Computed values

We ran DFT (r2SCAN) on cubic iridium (space group Fm-3m) (under equibiaxial tensile strain in the (100) plane, relaxed along the normal) (remark: past the first instability in r2SCAN) and found that its distance between the Ir-Ir neighbours that the load stretches most (at 14% biaxial strain) is 3.098 Å.